{"formula": "Ca5Ag4Au", "sg": "P4/mmm, #123", "xc": "r²SCAN", "reflectance at 450 nm [%]": 51, "reflectance at 550 nm [%]": 63, "reflectance at 633 nm [%]": 68, "reflectance at 650 nm [%]": 66}
{"formula": "La6Mg2CoN", "sg": "I4/m, #87", "xc": "r²SCAN", "reflectance at 450 nm [%]": 47, "reflectance at 550 nm [%]": 56, "reflectance at 633 nm [%]": 53, "reflectance at 650 nm [%]": 53}
{"formula": "Nb5W4Mn", "sg": "P4/mmm, #123", "xc": "r²SCAN", "reflectance at 450 nm [%]": 54, "reflectance at 550 nm [%]": 56, "reflectance at 633 nm [%]": 59, "reflectance at 650 nm [%]": 60}
{"formula": "Zr8NS2", "sg": "C2/m, #12", "xc": "r²SCAN", "reflectance at 450 nm [%]": 52, "reflectance at 550 nm [%]": 55, "reflectance at 633 nm [%]": 55, "reflectance at 650 nm [%]": 55}
{"formula": "Cu5Zn6", "sg": "Immm, #71", "xc": "r²SCAN", "reflectance at 450 nm [%]": 45, "reflectance at 550 nm [%]": 83, "reflectance at 633 nm [%]": 89, "reflectance at 650 nm [%]": 89}
{"formula": "Mg", "sg": "P63/mmc", "xc": "r²SCAN", "reflectance at 450 nm [%]": 93, "reflectance at 550 nm [%]": 93, "reflectance at 633 nm [%]": 91, "reflectance at 650 nm [%]": 91}
{"formula": "Ta4W3Ir", "sg": "Pmmm, #47", "xc": "r²SCAN", "reflectance at 450 nm [%]": 54, "reflectance at 550 nm [%]": 58, "reflectance at 633 nm [%]": 63, "reflectance at 650 nm [%]": 63}
{"formula": "VAlGe", "sg": "P4/nmm, #129", "xc": "r²SCAN", "reflectance at 450 nm [%]": 50, "reflectance at 550 nm [%]": 44, "reflectance at 633 nm [%]": 49, "reflectance at 650 nm [%]": 49}
{"formula": "Ca2CuAu4Ge3", "sg": "P-4m2, #115", "xc": "r²SCAN", "reflectance at 450 nm [%]": 55, "reflectance at 550 nm [%]": 54, "reflectance at 633 nm [%]": 55, "reflectance at 650 nm [%]": 56}
{"formula": "Fe2MnSn", "sg": "I4mm, #107", "xc": "r²SCAN", "reflectance at 450 nm [%]": 52, "reflectance at 550 nm [%]": 53, "reflectance at 633 nm [%]": 57, "reflectance at 650 nm [%]": 57}
{"formula": "SrIrAl11", "sg": "C2/m, #12", "xc": "r²SCAN", "reflectance at 450 nm [%]": 71, "reflectance at 550 nm [%]": 72, "reflectance at 633 nm [%]": 72, "reflectance at 650 nm [%]": 73}
{"formula": "MgZr2In3", "sg": "Cmmm, #65", "xc": "r²SCAN", "reflectance at 450 nm [%]": 53, "reflectance at 550 nm [%]": 50, "reflectance at 633 nm [%]": 49, "reflectance at 650 nm [%]": 49}
{"formula": "Sc2Co5B4", "sg": "Fmmm, #69", "xc": "r²SCAN", "reflectance at 450 nm [%]": 47, "reflectance at 550 nm [%]": 48, "reflectance at 633 nm [%]": 55, "reflectance at 650 nm [%]": 55}
{"formula": "Pd4Pt4Cu", "sg": "I4/mmm, #139", "xc": "r²SCAN", "reflectance at 450 nm [%]": 66, "reflectance at 550 nm [%]": 71, "reflectance at 633 nm [%]": 74, "reflectance at 650 nm [%]": 74}
{"formula": "Sc2Ni2Ga3", "sg": "C2/m, #12", "xc": "r²SCAN", "reflectance at 450 nm [%]": 46, "reflectance at 550 nm [%]": 50, "reflectance at 633 nm [%]": 48, "reflectance at 650 nm [%]": 50}
{"formula": "Zr3GeN", "sg": "Cmcm", "xc": "r²SCAN", "reflectance at 450 nm [%]": 46, "reflectance at 550 nm [%]": 47, "reflectance at 633 nm [%]": 49, "reflectance at 650 nm [%]": 49}